r2SCAN ΔSCF on HSE06 geometries predicts that a Si atom (bonded to 4 C at 1.79 to 1.90 Å; bonded to the added C; 5.8 Å into the 4H-SiC from the interface at the Si face (0001) of 4H-SiC) at interstitial C (charge 0; spin moment 2 μB; 6.8 Å into the 4H-SiC from the interface at the Si face (0001) of 4H-SiC) in a stack of SiO2 on the polar planes of SiC (4H polytype) (remark: atoms' shifts narrowly missed their lab check; one small model of the interface; the mean of any spin-split line; the frozen core made Si's shifts 12% too large in test molecules) has a Si 2p BE shift (reference: mean peak position inside defect-free 4H-SiC) of -0.27 eV.